Simulation summary

We ran DFT-HSE06 on Ag$_{8}$Ga$_{7}$TiO$_{16}$ [R$\bar{3}$m] and found that its maximum local moment m$_{max}$ is 0.70 Bohr magnetons and its saturation magnetisation μ_0M_s is 0.03 T.